DFT results

Task: estimate the r2SCAN result for the (101) surface of LaPd2Al2 in P4/nmm.
Answer: WF 3.11 eV

Task: estimate the a hydrogen-like model (on r2SCAN+rVV10's band mass) result for Sb on the Te site in InHgCuTe₃ in #20 (remark: a hydrogen-like estimate).
Answer: EA − EV of the dopant 0.02 eV and deepest defect level measured from the nearest band edge 0.02 eV

Task: estimate the r2SCAN result for the (0001) surface of InSn6Te8 in R-3.
Answer: r²SCAN adsorption energy E_ads of molecularly adsorbed H₂O -0.28 eV

Task: estimate the r2SCAN result for Sr2MnSbO6 in I4/m.
Answer: calculated smallest direct gap 1.05 eV and calculated fundamental gap including spin–orbit effects 0.43 eV

Task: estimate the r2SCAN+rVV10 result for the (110) surface plane of Ga₄SbP₃ in #121.
Answer: surface energy per unit area 0.90 J/m^2

Q: What does r2SCAN give for HfRe2 in P63/mmc?
A: The elastic shear modulus is 81 GPa and the Young's modulus E is 222 GPa.

Task: estimate the r2SCAN result for the (10-10) surface plane of TiZr₃As₄ in #156.
Answer: adsorption energy E_ads of F at the r2SCAN level -2.51 eV

Task: estimate the r2SCAN result for Ga₂PdDy in #63.
Answer: mean atomic volume 18.2 Å³ per atom

Task: estimate the r2SCAN result for a dilute Mn solute in Zr3Si in P42/n.
Answer: enthalpy of dissolution per Mn atom 0.44 eV, ΔH_sol(Mn) at saturation 0.70 eV, lattice volume change per dissolved manganese atom 3.0 Å3 and binding energy Eb of the Mn–vacancy pair 0.17 eV

Q: What does r2SCAN give for Ac3Cd2In3 in Cmcm?
A: The ρ_calc is 8.24 g cm⁻³, the E_hull (compound itself excluded from the hull) is 9 meV atom⁻¹, the cohesive energy (E_coh) is 3.05 eV atom⁻¹ and the DOS at the Fermi level is 0.41 per eV per atom.

Q: What does r2SCAN+rVV10 give for the (11-22) surface plane of 8H-ZnS in #186?
A: The surface energy per unit area is 0.88 J/m^2.

Task: estimate the PBEsol result for PdLaAs in #194.
Answer: formation enthalpy -1.26 eV atom⁻¹

Task: estimate the G0W0 with spin-orbit coupling result for Ga₂Ca₂O₅ in #46.
Answer: calculated energy gap 4.84 eV

Q: What does HSE06 give for MgAg₂GeO₄ in #7?
A: The formation enthalpy is -1.40 eV atom⁻¹.

Task: estimate the r2SCAN result for Co3Sn7 in Im-3m.
Answer: ρ_calc 8.68 g cm⁻³, E_hull (compound itself excluded from the hull) 126 meV atom⁻¹, cohesive energy (E_coh) 3.54 eV atom⁻¹ and DOS at the Fermi level 0.32 per eV per atom

Q: What does r2SCAN give for AuSc₂Ge in #11?
A: The mean atomic volume is 19.9 Å³ per atom.